Relaxed structures from a DFT study of acetylacetone (enol) adsorbed on AlN(10-10), with one F on each top Al and one H on each top N

They can include metastable forms and reference structures, such as a clean host or a free molecule. Learned potentials proposed many of the starting structures, and made any amorphous part.

A slab (Al48C5F12H20N48O2), relaxed in r2SCAN+rVV10 with the first 60 atoms held:
135
Lattice="10.556 0 0 -4.6852 8.7729 0 0 0 33" pbc="T T F"
F 1.662 0.183 5
F 4.399 1.645 5
F 7.137 3.107 5
F -0.681 4.57 5
F 2.057 6.031 5
F 4.794 7.494 5
H 8.136 1.237 5.637
H 0.318 2.699 5.636
H 3.056 4.161 5.636
H 5.794 5.623 5.637
H -2.025 7.085 5.637
H 0.713 8.548 5.637
Al 1.38 0.71 6.552
N 8.307 0.917 6.597
Al 4.118 2.172 6.552
N 0.489 2.379 6.597
Al 6.856 3.635 6.552
N 3.227 3.841 6.597
Al -0.963 5.097 6.552
N 5.964 5.304 6.597
Al 1.775 6.559 6.552
N -1.854 6.766 6.597
Al 4.513 8.021 6.552
N 0.884 8.228 6.597
Al 6.636 0.751 7.45
Al -1.182 2.213 7.45
Al 1.556 3.675 7.45
Al 4.294 5.137 7.45
Al -3.524 6.599 7.45
Al -0.787 8.061 7.45
N 3.015 0.944 7.467
N 5.753 2.406 7.467
N -2.066 3.868 7.467
N 0.672 5.33 7.467
N 3.41 6.792 7.467
N -4.408 8.254 7.467
N 6.924 0.213 9.236
N -0.894 1.675 9.236
N 1.843 3.137 9.236
N 4.581 4.599 9.236
N -3.237 6.062 9.236
N -0.499 7.524 9.236
Al 0 0 9.25
Al 2.738 1.462 9.25
Al 5.476 2.924 9.25
Al -2.342 4.386 9.25
Al 0.395 5.848 9.25
Al 3.133 7.311 9.25
Al 5.278 0.001 10.14
Al 8.015 1.463 10.14
Al 0.197 2.925 10.14
Al 2.935 4.387 10.14
Al 5.673 5.849 10.14
Al -2.146 7.311 10.14
N 1.646 0.213 10.15
N 4.383 1.675 10.15
N 7.121 3.137 10.151
N -0.697 4.6 10.151
N 2.041 6.062 10.15
N 4.779 7.524 10.15
Al 1.37 0.732 11.942
N 8.293 0.944 11.929
Al 4.106 2.194 11.942
N 0.474 2.405 11.93
Al 6.843 3.655 11.941
N 3.213 3.868 11.93
Al -0.975 5.118 11.939
N 5.95 5.33 11.929
Al 1.765 6.58 11.938
N -1.869 6.793 11.93
Al 4.503 8.043 11.939
N 0.871 8.256 11.93
Al 6.647 0.734 12.83
N 3.013 0.947 12.848
Al -1.171 2.193 12.828
N 5.752 2.407 12.847
Al 1.569 3.652 12.83
N 8.489 3.867 12.842
Al 4.306 5.116 12.829
N 0.673 5.327 12.835
Al -3.515 6.58 12.829
N 3.413 6.792 12.839
Al -0.778 8.047 12.826
N -4.409 8.255 12.844
Al -0.005 0.02 14.63
N 6.932 0.218 14.612
Al 2.735 1.476 14.645
N -0.891 1.675 14.614
Al 5.461 2.935 14.639
N 1.847 3.132 14.617
Al 8.2 4.408 14.623
N 4.582 4.595 14.616
Al 0.381 5.876 14.613
N 7.313 6.059 14.614
Al 3.123 7.335 14.62
N -0.501 7.527 14.604
N 1.658 0.183 15.487
Al 8.031 1.445 15.527
N 4.404 1.641 15.492
Al 0.206 2.916 15.516
N 7.138 3.112 15.485
Al 2.938 4.378 15.514
N -0.684 4.581 15.462
Al 5.68 5.828 15.526
N 2.051 6.041 15.451
Al -2.133 7.289 15.521
N 4.792 7.498 15.481
Al 0.609 8.747 15.527
H 6.967 3.428 16.446
H -0.848 4.902 16.422
H 1.877 6.361 16.411
H 4.622 7.816 16.442
H 1.496 0.453 16.468
H 4.265 1.878 16.491
F 0.941 8.143 17.044
F 8.325 0.944 17.093
F 0.427 2.465 17.102
F 3.167 3.972 17.109
F 5.945 5.309 17.091
F -1.823 6.739 17.063
H 2.824 0.556 18.318
O 4.017 1.442 18.365
O 1.837 0.32 18.522
H 4.853 3.948 18.881
H -0.593 1.209 19.059
C 3.665 2.242 19.28
C 1.48 1.205 19.433
C 4.64 3.284 19.721
C 0.084 1.078 19.907
C 2.378 2.15 19.873
H 5.576 2.796 20
H 10.476 0.073 20.303
H 2.079 2.856 20.634
H 4.27 3.873 20.558
H -0.146 1.815 20.672

A slab (Al48C5F12H20N48O2), relaxed in r2SCAN+rVV10 with the first 60 atoms held:
135
Lattice="10.556 0 0 -4.6852 8.7729 0 0 0 33" pbc="T T F"
F 1.662 0.183 5
F 4.399 1.645 5
F 7.137 3.107 5
F -0.681 4.57 5
F 2.057 6.031 5
F 4.794 7.494 5
H 8.136 1.237 5.637
H 0.318 2.699 5.636
H 3.056 4.161 5.636
H 5.794 5.623 5.637
H -2.025 7.085 5.637
H 0.713 8.548 5.637
Al 1.38 0.71 6.552
N 8.307 0.917 6.597
Al 4.118 2.172 6.552
N 0.489 2.379 6.597
Al 6.856 3.635 6.552
N 3.227 3.841 6.597
Al -0.963 5.097 6.552
N 5.964 5.304 6.597
Al 1.775 6.559 6.552
N -1.854 6.766 6.597
Al 4.513 8.021 6.552
N 0.884 8.228 6.597
Al 6.636 0.751 7.45
Al -1.182 2.213 7.45
Al 1.556 3.675 7.45
Al 4.294 5.137 7.45
Al -3.524 6.599 7.45
Al -0.787 8.061 7.45
N 3.015 0.944 7.467
N 5.753 2.406 7.467
N -2.066 3.868 7.467
N 0.672 5.33 7.467
N 3.41 6.792 7.467
N -4.408 8.254 7.467
N 6.924 0.213 9.236
N -0.894 1.675 9.236
N 1.843 3.137 9.236
N 4.581 4.599 9.236
N -3.237 6.062 9.236
N -0.499 7.524 9.236
Al 0 0 9.25
Al 2.738 1.462 9.25
Al 5.476 2.924 9.25
Al -2.342 4.386 9.25
Al 0.395 5.848 9.25
Al 3.133 7.311 9.25
Al 5.278 0.001 10.14
Al 8.015 1.463 10.14
Al 0.197 2.925 10.14
Al 2.935 4.387 10.14
Al 5.673 5.849 10.14
Al -2.146 7.311 10.14
N 1.646 0.213 10.15
N 4.383 1.675 10.15
N 7.121 3.137 10.151
N -0.697 4.6 10.151
N 2.041 6.062 10.15
N 4.779 7.524 10.15
Al 1.368 0.731 11.941
N 8.293 0.943 11.93
Al 4.106 2.193 11.94
N 0.474 2.405 11.93
Al 6.844 3.657 11.938
N 3.213 3.868 11.93
Al -0.975 5.117 11.94
N 5.95 5.331 11.929
Al 1.764 6.581 11.938
N -1.869 6.791 11.93
Al 4.504 8.043 11.941
N 0.87 8.255 11.931
Al 6.648 0.732 12.829
N 3.014 0.944 12.841
Al -1.171 2.191 12.831
N 5.755 2.407 12.84
Al 1.568 3.653 12.829
N 8.489 3.866 12.842
Al 4.305 5.118 12.828
N 0.674 5.329 12.838
Al 7.04 6.581 12.83
N 3.41 6.793 12.842
Al -0.779 8.043 12.829
N -4.409 8.256 12.848
Al -0.003 0.019 14.64
N 6.926 0.215 14.616
Al 2.727 1.471 14.631
N -0.892 1.673 14.617
Al 5.467 2.943 14.623
N 1.846 3.131 14.615
Al 8.2 4.407 14.626
N 4.581 4.598 14.614
Al 0.383 5.871 14.618
N 7.312 6.058 14.611
Al 3.122 7.333 14.624
N -0.5 7.523 14.612
N 1.663 0.175 15.483
Al 8.029 1.443 15.531
N 4.399 1.652 15.463
Al 0.207 2.911 15.518
N 7.135 3.111 15.485
Al 2.943 4.37 15.52
N -0.682 4.574 15.46
Al 5.681 5.83 15.525
N 2.052 6.038 15.469
Al -2.132 7.282 15.534
N 4.789 7.497 15.482
Al 0.6 8.756 15.521
H 4.24 1.972 16.426
H 6.954 3.416 16.448
H -0.857 4.899 16.418
H 1.879 6.353 16.43
H 4.617 7.817 16.441
H 1.604 0.459 16.474
F -1.858 6.64 17.049
F 8.332 0.926 17.088
F 0.449 2.471 17.104
F 3.205 3.913 17.099
F 5.93 5.33 17.099
F 0.883 8.22 17.074
O 2.813 0.621 18.151
H 4.261 1.18 18.235
O 4.913 1.91 18.513
H 0.212 1.232 18.982
C 2.32 1.172 19.173
H 5.209 4.434 19.243
C 4.287 2.563 19.476
H -3.827 8.446 19.504
C 0.956 0.753 19.624
C 3.03 2.183 19.879
C 5.053 3.698 20.037
H 6.04 3.36 20.36
H 0.759 1.035 20.657
H 2.56 2.695 20.706
H 4.529 4.162 20.869

A slab (Al48C5F12H20N48O2), relaxed in r2SCAN+rVV10 with the first 60 atoms held:
135
Lattice="10.556 0 0 -4.6852 8.7729 0 0 0 33" pbc="T T F"
F 1.662 0.183 5
F 4.399 1.645 5
F 7.137 3.107 5
F -0.681 4.57 5
F 2.057 6.031 5
F 4.794 7.494 5
H 8.136 1.237 5.637
H 0.318 2.699 5.636
H 3.056 4.161 5.636
H 5.794 5.623 5.637
H -2.025 7.085 5.637
H 0.713 8.548 5.637
Al 1.38 0.71 6.552
N 8.307 0.917 6.597
Al 4.118 2.172 6.552
N 0.489 2.379 6.597
Al 6.856 3.635 6.552
N 3.227 3.841 6.597
Al -0.963 5.097 6.552
N 5.964 5.304 6.597
Al 1.775 6.559 6.552
N -1.854 6.766 6.597
Al 4.513 8.021 6.552
N 0.884 8.228 6.597
Al 6.636 0.751 7.45
Al -1.182 2.213 7.45
Al 1.556 3.675 7.45
Al 4.294 5.137 7.45
Al -3.524 6.599 7.45
Al -0.787 8.061 7.45
N 3.015 0.944 7.467
N 5.753 2.406 7.467
N -2.066 3.868 7.467
N 0.672 5.33 7.467
N 3.41 6.792 7.467
N -4.408 8.254 7.467
N 6.924 0.213 9.236
N -0.894 1.675 9.236
N 1.843 3.137 9.236
N 4.581 4.599 9.236
N -3.237 6.062 9.236
N -0.499 7.524 9.236
Al 0 0 9.25
Al 2.738 1.462 9.25
Al 5.476 2.924 9.25
Al -2.342 4.386 9.25
Al 0.395 5.848 9.25
Al 3.133 7.311 9.25
Al 5.278 0.001 10.14
Al 8.015 1.463 10.14
Al 0.197 2.925 10.14
Al 2.935 4.387 10.14
Al 5.673 5.849 10.14
Al -2.146 7.311 10.14
N 1.646 0.213 10.15
N 4.383 1.675 10.15
N 7.121 3.137 10.151
N -0.697 4.6 10.151
N 2.041 6.062 10.15
N 4.779 7.524 10.15
Al 1.369 0.732 11.942
N 8.293 0.944 11.929
Al 4.105 2.193 11.942
N 0.474 2.405 11.93
Al 6.843 3.656 11.939
N 3.213 3.868 11.93
Al -0.975 5.118 11.939
N 5.95 5.33 11.929
Al 1.764 6.581 11.938
N -1.87 6.792 11.93
Al 4.503 8.044 11.94
N 0.87 8.256 11.93
Al 6.647 0.733 12.829
N 3.013 0.948 12.848
Al -1.171 2.191 12.83
N 5.752 2.407 12.845
Al 1.568 3.652 12.83
N 8.489 3.866 12.84
Al 4.305 5.117 12.828
N 0.674 5.328 12.835
Al 7.039 6.582 12.83
N 3.411 6.793 12.841
Al -0.779 8.046 12.826
N -4.409 8.256 12.847
Al -0.001 0.018 14.638
N 6.929 0.217 14.614
Al 2.728 1.473 14.645
N -0.891 1.673 14.616
Al 5.462 2.941 14.631
N 1.846 3.132 14.617
Al 8.198 4.409 14.62
N 4.579 4.597 14.614
Al 0.381 5.876 14.613
N 7.31 6.058 14.612
Al 3.123 7.334 14.623
N -0.5 7.528 14.604
N 1.662 0.177 15.491
Al 8.03 1.446 15.527
N 4.402 1.648 15.487
Al 0.203 2.918 15.514
N 7.136 3.112 15.482
Al 2.938 4.376 15.516
N -0.686 4.58 15.451
Al 5.679 5.828 15.527
N 2.049 6.042 15.462
Al -2.132 7.283 15.527
N 4.79 7.497 15.484
Al 0.604 8.751 15.521
H 6.966 3.43 16.443
H -0.854 4.902 16.411
H 1.873 6.357 16.423
H 4.623 7.814 16.445
H 1.542 0.425 16.491
H 4.266 1.933 16.469
F -1.814 6.671 17.043
F 8.315 0.938 17.091
F 0.414 2.503 17.109
F 3.189 3.942 17.103
F 5.933 5.305 17.093
F 0.889 8.19 17.064
H 3.434 0.887 18.32
O 2.031 0.384 18.364
O 4.175 1.578 18.525
H -0.52 1.116 18.887
H 4.778 4.094 19.061
C 1.56 1.12 19.279
C 3.632 2.366 19.434
C 0.151 0.887 19.718
C 2.348 2.143 19.872
C 4.511 3.459 19.909
H 5.896 8.602 19.958
H 5.437 3.039 20.308
H -0.123 1.496 20.577
H 1.925 2.781 20.633
H 4.022 4.06 20.673

A slab (Al48C5F12H20N48O2), relaxed in r2SCAN+rVV10 with the first 60 atoms held:
135
Lattice="10.556 0 0 -4.6852 8.7729 0 0 0 33" pbc="T T F"
F 1.662 0.183 5
F 4.399 1.645 5
F 7.137 3.107 5
F -0.681 4.57 5
F 2.057 6.031 5
F 4.794 7.494 5
H 8.136 1.237 5.637
H 0.318 2.699 5.636
H 3.056 4.161 5.636
H 5.794 5.623 5.637
H -2.025 7.085 5.637
H 0.713 8.548 5.637
Al 1.38 0.71 6.552
N 8.307 0.917 6.597
Al 4.118 2.172 6.552
N 0.489 2.379 6.597
Al 6.856 3.635 6.552
N 3.227 3.841 6.597
Al -0.963 5.097 6.552
N 5.964 5.304 6.597
Al 1.775 6.559 6.552
N -1.854 6.766 6.597
Al 4.513 8.021 6.552
N 0.884 8.228 6.597
Al 6.636 0.751 7.45
Al -1.182 2.213 7.45
Al 1.556 3.675 7.45
Al 4.294 5.137 7.45
Al -3.524 6.599 7.45
Al -0.787 8.061 7.45
N 3.015 0.944 7.467
N 5.753 2.406 7.467
N -2.066 3.868 7.467
N 0.672 5.33 7.467
N 3.41 6.792 7.467
N -4.408 8.254 7.467
N 6.924 0.213 9.236
N -0.894 1.675 9.236
N 1.843 3.137 9.236
N 4.581 4.599 9.236
N -3.237 6.062 9.236
N -0.499 7.524 9.236
Al 0 0 9.25
Al 2.738 1.462 9.25
Al 5.476 2.924 9.25
Al -2.342 4.386 9.25
Al 0.395 5.848 9.25
Al 3.133 7.311 9.25
Al 5.278 0.001 10.14
Al 8.015 1.463 10.14
Al 0.197 2.925 10.14
Al 2.935 4.387 10.14
Al 5.673 5.849 10.14
Al -2.146 7.311 10.14
N 1.646 0.213 10.15
N 4.383 1.675 10.15
N 7.121 3.137 10.151
N -0.697 4.6 10.151
N 2.041 6.062 10.15
N 4.779 7.524 10.15
Al 1.369 0.732 11.938
N 8.294 0.945 11.93
Al 4.107 2.194 11.942
N 0.475 2.406 11.929
Al 6.844 3.656 11.943
N 3.212 3.867 11.93
Al -0.976 5.117 11.941
N 5.951 5.33 11.93
Al 1.763 6.58 11.938
N -1.868 6.792 11.93
Al 4.503 8.042 11.938
N 0.869 8.255 11.93
Al 6.646 0.736 12.827
N 3.014 0.944 12.843
Al -1.171 2.196 12.829
N 5.751 2.409 12.848
Al 1.567 3.655 12.828
N -2.067 3.869 12.848
Al 4.306 5.114 12.83
N 0.671 5.329 12.841
Al -3.512 6.578 12.83
N 3.411 6.789 12.835
Al -0.777 8.042 12.829
N -4.405 8.254 12.839
Al -0.009 0.024 14.62
N 6.922 0.215 14.605
Al 2.732 1.481 14.629
N -0.886 1.68 14.611
Al 5.473 2.938 14.644
N 1.847 3.137 14.613
Al 8.199 4.397 14.64
N 4.585 4.594 14.617
Al 0.382 5.87 14.623
N 7.319 6.057 14.616
Al 3.12 7.337 14.613
N -0.504 7.522 14.615
N 1.659 0.187 15.482
Al 8.033 1.435 15.528
N 4.395 1.645 15.484
Al 0.212 2.907 15.526
N 7.143 3.102 15.491
Al 2.943 4.377 15.516
N -0.68 4.574 15.484
Al 5.677 5.839 15.515
N 2.053 6.043 15.463
Al -2.138 7.289 15.527
N 4.789 7.502 15.452
Al 0.605 8.752 15.521
H 1.492 0.505 16.443
H -0.85 4.891 16.445
H 1.89 6.363 16.424
H 4.615 7.823 16.411
H 4.223 1.917 16.463
H 6.99 3.329 16.491
F 8.378 0.832 17.042
F 0.503 2.409 17.093
F 3.164 3.924 17.102
F 5.905 5.426 17.109
F -1.873 6.765 17.09
F 0.916 8.211 17.066
H 5.428 1.927 18.314
O 6.633 2.812 18.332
O 4.442 1.709 18.531
H 7.576 5.26 18.854
H 2.037 2.67 19.074
C 6.307 3.611 19.258
C 4.109 2.607 19.439
C 7.309 4.626 19.701
C 2.712 2.51 19.919
C 5.026 3.538 19.867
H 8.214 4.106 20.024
H 2.522 1.504 20.3
H 6.938 5.249 20.513
H 4.746 4.249 20.629
H 2.504 3.242 20.695
